Ta2AlC (P63/mmc), Si_Ta
functional: DFT-r2SCAN
magnetic moment of Si: 0 μB
relaxation volume: -4.0 Å³
shortest Si-C distance: 2.00 Å